Formula	Symmetry	System	Functional	Remark	Result
TaNiCu4	F-43m	-	PBEsol	-	polycrystalline Poisson's ratio ν (Hill average) 0.315; isotropic aggregate V$_P$ 5.295 km/s; polycrystalline shear wave velocity 2.752 km/s; Debye temperature from elastic constants 398.8 K
Al1 Ga1 N3 Sc1	P6$_3$mc	-	HSE06	-	theoretical band gap 4.19 eV
TiSi2C3	P3m1	-	SCAN	-	E$_{form}$ -0.27 eV atom⁻¹
Hf1 Ni1 Rh2	P4/mmm	-	PBEsol	without LO-TO splitting	highest phonon wavenumber at q = 0 (without LO–TO splitting) 228 cm^-1
Bi1 Pb2 Sr1	P4/mmm	-1.6% (110) biaxial strain	r2SCAN	without LO-TO splitting	highest phonon wavenumber at q = 0 (without LO–TO splitting) 131 cm^-1
Cs1 Ir1 Te2	P-3m1	-	PBEsol	-	incompressibility 51 GPa
C1 Mo1 N1 Ta1	Pmn2$_1$	-	r2SCAN	-	E$_{form}$ -0.57 eV atom⁻¹
Bi2 S4 Sn2 Te1	Cm	-	HSE06	-	theoretical band gap 0.55 eV